Crystal	Space group	Case	Functional	Remark	Result
Fe4CoNi3	P4/mmm	-	AM05	-	net magnetic moment μ 1.7 μ_B/atom
ordered AgGe0.5Si0.5Te2	#42	-	DFT (PBEsol)	-	atomic volume 30 Å3/atom
NpOSe	#129	uniaxial ε_[100] = +2.4%, ε⊥ = 0	r2SCAN meta-GGA	doubtful: the cells may be in different spin or electronic states, so their differences needn't come from the stated change	net magnetic moment μ 1.0 μ_B/atom
IrAsTe	Pca21	-	HSE06 hybrid DFT	-	theoretical lowest direct band-gap energy E_dir 1.952 eV; median optical excitation energy 4.600 eV